Calculated properties

underdense amorphous InGaZnO4 of density 5.53 g/cm³, O atom (bonded to 1 In, 1 Ga and 1 Zn; 2.75 Å from the defect) at an O vacancy (charge +2; the missing O was bonded to 2 In and 1 Zn; nearest metals In at 2.2 Å, In at 2.4 Å, Zn at 2.6 Å, Zn at 3.7 Å and Zn at 3.7 Å)
functional: HSE06 on r2SCAN geometries
remark: such values missed their lab check; a learned potential made the glass
C_Q(¹⁷O): 5.76 MHz

the Σ19 (331)[1-10] symmetric tilt grain boundary in L12 Al3Sc
functional: r2SCAN meta-GGA
radius of the largest empty sphere, measured to the nearest atom center: 2.37 Å

interstitial C at the coincidence interface of B20 CoSi(001) with Ru(0001), one solute atom per 0.96 nm², matched at 5:15 surface cells, rotated by 11.6°, Ru strained by 2.5% and -1.4%
functional: RPBE
remark: not checked against measurements; an idealized interface, with no sites tried inside the Ru; the interface was relaxed in a higher electronic state
most negative segregation energy from an interstitial site in bulk CoSi (negative if segregation is favoured): -3.07 eV

bare (001)-oriented monoclinic HfO2 surface, ordered monolayer of the phosphonic acid C11H25O4P (R-PO(OH)2 → RPO3H* + H*, R = 11-hydroxyundecyl, H* on a surface anion), 2.53 molecules per nm², 2 per cell
functional: rev-vdW-DF2
remark: this kind of calculation missed its lab check; such tilts were far too large; protons moved, so the layer isn't quite the equation's product; includes a rearrangement of the surface
average tail tilt angle from the surface normal: 66 deg

(La, Li) co-doped rutile TiO2 (1 Ti-site La and 1 interstitial Li in 8 f.u.), lowest arrangement found, stress-free, space group P1, the ideal rutile cell's axes a ≤ b
functional: GGA-PBEsol
remark: not checked against measurements; the rutile cell is partly reconstructed; the cell is polar, so this may be a frozen ferroelectric's response; undoped rutile TiO2 comes out much too soft; includes local shifts around the defects
polarization estimated from nominal ionic charges: 24.0 μC/cm2

gas-phase dissociative electron attachment e⁻ + MeNH2 → CH3 + NH2⁻, parent molecule: methylamine
functional: r2SCAN-D4//ωB97X-D3(BJ)
remark: not checked against measurements
E_th (thermochemical, 0 K): 2.70 eV

Ga–Y pair (neutral atoms, isolated), lowest electronic state found, relative to the separate atoms
functional: scalar-relativistic r2SCAN
remark: not checked against measurements
interatomic potential energy U(r) at r = 1.3 Å: 40.12 eV
interatomic potential energy U(r) at r = 1.4 Å: 26.68 eV
interatomic potential energy U(r) at r = 1.5 Å: 17.77 eV
interatomic potential energy U(r) at r = 1.6 Å: 11.82 eV
interatomic potential energy U(r) at r = 1.8 Å: 5.057 eV
interatomic potential energy U(r) at r = 2 Å: 1.598 eV

adsorbed Ru(C2H5) on Ru(10-11)
functional: rev-vdW-DF2
net charge of the adsorbed species by Bader analysis: 0.02 e
work-function difference between the surface with and without the adsorbate, one adsorbate per 0.93 nm²: -0.51 eV
harmonic ν_max of the adsorbate: 3014 cm-1

bare molybdenum(110), reaction AlMe2(OiPr) → AlMe2* + OiPr* (AlMe2(OiPr) = isopropoxodimethylaluminium), 1.12 nm² cell
functional: RPBE//r2SCAN+rVV10
remark: not checked against measurements; other bonds change too
reaction energy with the products still adsorbed, referenced to the separated reactants: -0.86 eV

H2O adsorbed on the clean W(110) surface, coverage 0.88 per nm², intact
functional: RPBE
remark: the same calculation in r2SCAN+rVV10 missed its lab check
adsorption energy E_ads (negative = exothermic): -0.35 eV

near-interfacial interstitial H in a stack of nitrided SiO2 on the polar faces of 4H-SiC, 1.9 Å into the amorphous SiO2 from interface 1, the Si face, (0001), of 4H-SiC against nitrided SiO2, bonded to 1 N at charge +1, bonded to 1 Si at charge -1
functional: HSE06 hybrid DFT
remark: one site in one model
total spin magnetisation in charge state 0: 1 μB
shortest bond distance from the H atom, to a neighbouring Si, charge state 0: 1.631 Å
IAO charge on the hydrogen atom (q = 0): -0.03 e
Hirshfeld spin on the main spin-bearing atom, N, q = 0: 0.35 μB

SiO2 (amorphous), reaction Si-O + H2S → Si-SH + H-O of one molecule with one Si-O bond, at one 1.61 Å bond picked as typical, with the attacked Si bonded to 4 O, and the leaving O to 2 Si at an angle of 158° to the bond
functional: r2SCAN+rVV10
remark: a learned potential made the glass
ZPE correction to the energy of the reactant complex (relative to the isolated molecule and pristine glass): 0.07 eV
ZPE(TS) − ZPE(free gas) − ZPE(empty glass): 0.08 eV
ΔE_ZPE for the reaction (starting from the free gas and the empty glass): 0.14 eV

a-InGaZnO (In:Ga:Zn = 3:1:1), In atom (neighbours O at 2.07, 2.14, 2.15, 2.29 and 2.38 Å; H at 1.89 Å; nearest metal Zn at 2.93 Å; 1.89 Å from the defect) at interstitial H (charge -1; as H on metal; nearest metals In at 1.9 Å, In at 2.0 Å, In at 2.7 Å, Zn at 2.9 Å and In at 3.2 Å)
functional: LAK on r2SCAN geometries
remark: such values missed their lab check, which had only other elements; a learned potential made the glass; usually not the lowest form at this charge; includes a lasting rearrangement of the glass
C_Q (e²qQ/h) of ¹¹⁵In: -165 MHz
quadrupolar asymmetry parameter η_Q: 0.79

zircon-type ZrSiO4, point defect N_{O}, charge 0, spin 1/2, about Cs symmetry, nucleus: Si with 3 O at 1.62 Å and 1 N at 1.71 Å, 1.71 Å from the atom with the most spin
functional: PBEsol on HSE06 geometries
spin-up minus spin-down electron count in the atom's Voronoi cell: 0.013 electrons

formation of adsorbed CH3CHCH2 from Ir(CH2CHCH2)* and H*, leaving Ir*, on Al/Ir-terminated IrAl(110)
functional: r2SCAN+rVV10//rev-vdW-DF2
remark: the same calculation in rev-vdW-DF2 missed its lab check; a much lower path may exist
energy barrier measured from the isolated adsorbed reactants: 1.44 eV

NiSi2(111)-Si surface carrying an atomic O adlayer, 1.15 nm² cell
functional: optB88-vdW//rev-vdW-DF2
remark: not checked against measurements; the surface itself rearranges; at best metastable in rev-vdW-DF2; lies above a mixture of thinner and denser layers in rev-vdW-DF2; may be far too high, as forms that rebuild the surface were set aside
mean formation energy per adsorbate at 12.2 per nm², against O2(g): -2.84 eV